Within r²SCAN+rVV10, the reaction O-H* + MoF6 → O-MoF5* + HF at a full inhibitor layer of (dimethylamino)trimethylsilane (bound by SiMe3(NMe2) + H* → SiC3H9* + C2H7N; 2.7 per nm²), less one molecule per cell, on OH-terminated amorphous Al2O3 (7.2 OH nm⁻²) (lateral cell area: 1.11 nm²) (remark: not checked against measurements; one patch of a glass that a learned potential made; the slab has a lower form) is found to have a ΔE_TS, inhibited minus uninhibited surface, each at its best site of 0.34 eV.